[PBEsol with spin–orbit coupling + Landauer transport] B at the Σ5 (310)[001] symmetric tilt boundary in body-centred cubic W, interstitially segregated, 3.15 solute atoms per square nanometre (remark: the same calculation in r2SCAN missed its lab check on pure metals' clean boundaries; the solute changed the boundary's structure; may not be converged): specific resistance added to the clean boundary's = 0.25 fΩ m², specific resistance = 1.49 fΩ m², mean electron reflection probability = 54.6 %, Landauer conductance per area = 0.3665 ×10¹⁵ S/m²
[PBEsol + Landauer transport] Ni at the grain boundary of a Σ7 (321)[-111] symmetric tilt bicrystal of fcc Rh, occupying Rh lattice sites, 1.23 solutes per nm² (remark: the same calculation in r2SCAN missed its lab check on pure metals' clean boundaries; what a magnetic solute adds depends strongly on the functional; the functionals differ on the solute's moment; may not be converged; its magnetic state is unsure): specific resistance added to the clean boundary's = -0.012 fΩ m², specific resistance = 0.495 fΩ m², mean electron reflection probability = 53.2 %, Landauer conductance per area = 1.074 ×10¹⁵ S/m²
[PBEsol + Landauer transport] Zn-doped Σ9 (114)[1-10] symmetric tilt grain boundary in fcc Cu, occupying Cu lattice sites, 3.69 solutes per nm² (remark: the same calculation in r2SCAN missed its lab check on pure metals' clean boundaries; a lower structure may exist; may not be converged): specific resistance added to the clean boundary's = 0.012 fΩ m², specific resistance = 0.130 fΩ m², mean electron reflection probability = 12.8 %, Landauer conductance per area = 0.9897 ×10¹⁵ S/m²
[PBEsol with spin–orbit coupling + Landauer transport] Sn at the Σ3 (111)[1-10] symmetric tilt grain boundary (coherent twin) in fcc Ir, substituting for Ir, 3.12 solute atoms per nm² (remark: the same calculation in r2SCAN missed its lab check on pure metals' clean boundaries; may not be converged): specific resistance added to the clean boundary's = 0.253 fΩ m², specific resistance = 0.390 fΩ m², mean electron reflection probability = 41.4 %, Landauer conductance per area = 1.061 ×10¹⁵ S/m²